| Crystal | Symmetry | Functional | Result | expt. |
|---|---|---|---|---|
| Zr2TcIn | P4/mmm | r2SCAN meta-GGA | volumetric mass density 8.22 g/cm³; energy relative to the most stable decomposition products -9 meV/atom; E_coh 5.46 eV atom⁻¹; N(E_F) 0.26 per eV per atom | - |
| LaRh2B2C | I4/mmm | r2SCAN meta-GGA | volumetric mass density 8.05 g/cm³; energy relative to the most stable decomposition products -16 meV/atom; N(E_F) 0.33 per eV per atom | - |
| Li2Sr2Zn | Immm | r2SCAN+rVV10 | volumetric mass density 2.80 g/cm³; energy relative to the most stable decomposition products 54 meV/atom; E_coh 1.79 eV atom⁻¹; N(E_F) 0.68 per eV per atom | - |
| Th5Pd2 | C2/c | r2SCAN meta-GGA | volumetric mass density 11.34 g/cm³; energy relative to the most stable decomposition products 55 meV/atom; E_coh 5.80 eV atom⁻¹; N(E_F) 1.10 per eV per atom | - |
| GeTeO5 | P21 | r2SCAN meta-GGA | volumetric mass density 4.82 g/cm³; energy relative to the most stable decomposition products 32 meV/atom; E_coh 4.19 eV atom⁻¹ | - |
| Ag2HgSnTe4 | I-42m | r2SCAN+rVV10 | volumetric mass density 6.51 g/cm³; energy relative to the most stable decomposition products 20 meV/atom; E_coh 2.71 eV atom⁻¹ | - |
| Pr2CdO2 | I4/mmm | r2SCAN meta-GGA | volumetric mass density 6.43 g/cm³; energy relative to the most stable decomposition products 53 meV/atom; N(E_F) 0.31 per eV per atom | - |
| Mn6RhPt | P4/mmm | r2SCAN meta-GGA | volumetric mass density 9.18 g/cm³; energy relative to the most stable decomposition products 14 meV/atom; E_coh 4.20 eV atom⁻¹; N(E_F) 0.38 per eV per atom | - |
| AgCl2 | P-1 | r2SCAN+rVV10 | volumetric mass density 4.19 g/cm³; energy relative to the most stable decomposition products 14 meV/atom; E_coh 2.49 eV atom⁻¹ | - |
| Sr4V4O11 | C2 | r2SCAN meta-GGA | volumetric mass density 4.93 g/cm³; energy relative to the most stable decomposition products -1 meV/atom; E_coh 5.97 eV atom⁻¹ | - |
| V3Te2 | I4/mmm | r2SCAN+rVV10 | volumetric mass density 6.83 g/cm³; energy relative to the most stable decomposition products 247 meV/atom; E_coh 4.22 eV atom⁻¹; N(E_F) 0.42 per eV per atom | - |
| Ca2BiMnO6 | Cmc21 | r2SCAN meta-GGA | volumetric mass density 5.04 g/cm³; energy relative to the most stable decomposition products -2 meV/atom; E_coh 5.00 eV atom⁻¹ | - |
| NiV2O6 | P42/mnm | r2SCAN+U | volumetric mass density 4.84 g/cm³; energy relative to the most stable decomposition products 95 meV/atom | - |
| SiTe | Cmc21 | r2SCAN+rVV10 | volumetric mass density 4.51 g/cm³; energy relative to the most stable decomposition products 58 meV/atom; E_coh 3.68 eV atom⁻¹ | - |
| La2SnO | P4/nmm | r2SCAN+rVV10 | volumetric mass density 6.51 g/cm³; energy relative to the most stable decomposition products -10 meV/atom; E_coh 5.81 eV atom⁻¹; N(E_F) 0.27 per eV per atom | - |
| KAg2PS4 | I-42m | r2SCAN+rVV10 | volumetric mass density 3.90 g/cm³; energy relative to the most stable decomposition products -22 meV/atom; E_coh 3.47 eV atom⁻¹ | - |
| MgNi3Si2 | Imma | r2SCAN meta-GGA | volumetric mass density 5.52 g/cm³; energy relative to the most stable decomposition products 19 meV/atom; E_coh 4.65 eV atom⁻¹; N(E_F) 0.24 per eV per atom | - |
| Ti3MoC3 | Cmcm | r2SCAN meta-GGA | volumetric mass density 5.81 g/cm³; energy relative to the most stable decomposition products 81 meV/atom; E_coh 6.83 eV atom⁻¹; N(E_F) 0.28 per eV per atom | - |
| In2SnS | I-42d | r2SCAN+rVV10 | volumetric mass density 5.17 g/cm³; energy relative to the most stable decomposition products 80 meV/atom; E_coh 3.24 eV atom⁻¹; N(E_F) 0.00 per eV per atom | - |
| Ba3Al3Si2 | P63/mmc | r2SCAN meta-GGA | volumetric mass density 4.25 g/cm³; energy relative to the most stable decomposition products 35 meV/atom; E_coh 3.68 eV atom⁻¹; N(E_F) 0.54 per eV per atom | - |
| Ho2NiSi | Amm2 | r2SCAN meta-GGA | volumetric mass density 8.34 g/cm³; energy relative to the most stable decomposition products 41 meV/atom; N(E_F) 0.67 per eV per atom | - |
| PrTi2Ir2 | I4/mmm | r2SCAN meta-GGA | volumetric mass density 10.42 g/cm³; energy relative to the most stable decomposition products -73 meV/atom; N(E_F) 0.97 per eV per atom | - |
| MgBeGe2As4 | I-4 | r2SCAN+rVV10 | volumetric mass density 4.52 g/cm³; energy relative to the most stable decomposition products 47 meV/atom; E_coh 3.51 eV atom⁻¹ | - |
| Y3GeN2 | C2/m | r2SCAN+D4 | volumetric mass density 5.77 g/cm³; energy relative to the most stable decomposition products 131 meV/atom; N(E_F) 0.24 per eV per atom | - |
| beta-Li2TiO3 | C2/c | r2SCAN meta-GGA | volumetric mass density 3.46 g/cm³; energy relative to the most stable decomposition products -56 meV/atom; E_coh 5.60 eV atom⁻¹ | density = 3.42 g/cm³ |
| Y8TiN6 | R-3 | r2SCAN meta-GGA | volumetric mass density 5.31 g/cm³; energy relative to the most stable decomposition products 132 meV/atom; E_coh 5.88 eV atom⁻¹; N(E_F) 0.32 per eV per atom | - |
| Rb2Tl4O7 | P-31m | r2SCAN+rVV10 | volumetric mass density 8.30 g/cm³; energy relative to the most stable decomposition products 27 meV/atom; E_coh 3.42 eV atom⁻¹ | - |
| LiTi3Te6 | P-31m | DFT-LDA | volumetric mass density 6.37 g/cm³; energy relative to the most stable decomposition products 6 meV/atom; N(E_F) 0.58 per eV per atom | - |
| ZrIrBi | F-43m | r2SCAN meta-GGA | volumetric mass density 12.23 g/cm³; energy relative to the most stable decomposition products -137 meV/atom; E_coh 5.80 eV atom⁻¹ | - |
| NdScO3 | P63cm | r2SCAN meta-GGA | volumetric mass density 5.44 g/cm³; energy relative to the most stable decomposition products 71 meV/atom | NdScO3 (perovskite, Pnma): density = 6.122 g/cm³ (from unit-cell volume) |
| MgHg4Te5 | R3m | r2SCAN+rVV10 | volumetric mass density 7.05 g/cm³; energy relative to the most stable decomposition products 5 meV/atom; E_coh 2.04 eV atom⁻¹ | - |
| Cu2AlS3 | Cc | HSE06 hybrid DFT | volumetric mass density 3.73 g/cm³; energy relative to the most stable decomposition products 60 meV/atom | - |